| Crystal | Symmetry | Case | Method | Remark | Quadrupole coupling eQVzz/h of ⁹¹Zr [MHz] | Field-gradient asymmetry η |
|---|---|---|---|---|---|---|
| monoclinic ZrO2 | P21/c | interstitial F next to interstitial H, charge -1, spin 1/2, about C1 symmetry, nucleus: Zr with 7 O at 2.08 to 2.27 Å, 3.24 Å from the atom with the most spin | HSE06 hybrid DFT | not checked against measurements; this charge is never the stable one | -15.9 | 0.24 |